Simulation summary

HSE06 hybrid DFT run on Mn6Rh5Pd (Cmmm), (010) surface, 12.7 Å film finished: work function = 4.4 eV
r2SCAN meta-GGA run on monoclinic Sn₅CdSe₆ (C2/m, #12) finished: average nearest-neighbor distance around Se (CN = 6) = 2.991 Å
GFN1-xTB (tight binding) run on tetragonal Ga₄Al₂P₃As₃ (P4̄m2, #115) finished: B_0 = 58 GPa
HSE06 hybrid DFT run on AgCu2 (C2/m), neutral Cu vacancy (site 3 of 3), 36-atom cell finished: DOS within ~0.4 eV of E_F = 0.244 states/eV per atom
DFT (PBEsol) run on tetragonal Y₃Ag₂In (P4/mmm, #123), (110) surface plane, 7.6 Å thick film finished: DOS within ~0.2 eV of E_F = 1.090 states/eV per atom
r2SCAN meta-GGA run on Ba2YPd3Sb4 (C222) finished: a = 6.720 Å, lattice parameter b = 6.727 Å, c lattice constant = 11.80 Å
HSE06 hybrid DFT run on cubic HfRhCuZn (F4̄3m, #216), titanium substitutional on hafnium, 1 in every 8 substituted finished: energy of substitution = 0.1 eV
HSE06+D3(BJ) run on trigonal TiSnS₂Se₂ (P3m1, #156), neutral vacancy on the titanium sublattice (site 2 of 2), periodic cell with 48 atoms (remark: doubtful: the cell, or its vacuum, may be too small for this result) finished: theoretical maximum gap around the Fermi energy = 0.510 eV, theoretical gap between the highest occupied and lowest unoccupied levels = 0.510 eV
r2SCAN meta-GGA run on monoclinic Pt₂Ni₈Ga (C2/m, #12), (100) surface plane, 12.3 Å thick film finished: magnetic moment per atom = 0.5 Bohr magnetons per atom
DFT (PBEsol) run on tetragonal La₂VPt₃Si₄ (P4̄m2, #115) finished: DOS within ~0.4 eV of E_F = 0.569 states/eV per atom, spin polarisation near the Fermi level = 16.93 %, highest spin moment of any atom = 1.062 Bohr magnetons
PET-OMat-S (machine-learned potential) run on triclinic Ag₄Ga₄TeSSe₆ (P1, #1) finished: volume = 27 Å³/atom
DFT (PBEsol) run on Ca₂Mg₄Zn, slab cut parallel to the (0001) plane, slab thickness of about 15 Å, indexed in the ordered cell, Mg atoms nearest the surface replaced with Ag finished: mean NN distance = 2.948 Å, vertical height h between the lowest and highest atoms = 12.46 Å, distance from a substituted site to the nearest host atom in the film = 3.028 Å